First-principles data

HfO2 film on the Si(001) substrate, O atom (bonded to 3 Hf at 1.95 to 2.78 Å; 2.6 Å from the defect's centre; 7.2 Å into the amorphous HfO2 from the interface) at an O vacancy (charge +2; 5.3 Å into the amorphous HfO2 from the interface) in a stack; PBEsol ΔSCF on HSE06 geometries (remark: atoms' shifts narrowly missed their lab check; one small model of the interface; includes a wider rearrangement of the stack; atoms move off their sites; the defect has rebonded away from its first site); O 1s binding energy shift arising from final-state effects, relative to the average line inside the amorphous HfO2 in the absence of the defect: -0.07 eV
a-Al2O3 on a-InGaZnO4, O atom (bonded to 1 Al at 1.79 Å, 1 Ga at 1.80 Å and 1 In at 2.23 Å; 2.4 Å from the defect's centre; 0.4 Å into the amorphous InGaZnO4 from the interface) at an O vacancy (charge +2; 0.2 Å into the amorphous InGaZnO4 from the interface) in a stack; PBEsol ΔSCF on HSE06 geometries (remark: atoms' shifts narrowly missed their lab check; one small model of the interface; includes a wider rearrangement of the stack); O 1s chemical shift due to final-state effects, relative to the same atom in the defect-free system: 0.18 eV
a-Al2O3 on a-SiO2, O atom (bonded to 2 Si at 1.61 to 1.62 Å with an angle of 122°; 3.4 Å from the defect's centre; 1.7 Å into the amorphous SiO2 from the interface) at interstitial H (charge -1; 3.8 Å into the amorphous SiO2 from the interface) in a stack; PBEsol ΔSCF on HSE06 geometries (remark: atoms' shifts narrowly missed their lab check; one small model of the interface; atoms move off their sites; includes this model's interface dipole); O 1s binding energy shift arising from final-state effects, relative to the average line inside the amorphous Al2O3 in the absence of the defect: 0.52 eV
hydroxylated wurtzite ZnO(0001), with 5.6 bridging OH per nm², surface O atom (bonded to Zn, and to Ti of the adsorbate; 0.6 Å above the adsorbate-free surface's top heavy atom) beside the adsorbed product of the step O-H* + Ti(OiPr)4 → O-Ti(OiPr)3* + iPrOH, coverage 0.92 per nm²; r²SCAN ΔSCF on r²SCAN+rVV10 geometries (remark: its lab check passed, but had no case like this; the slab has an unscreened polarization field; the product may have lower forms); O 1s core-level shift from the substrate line (final-state part only): 0.10 eV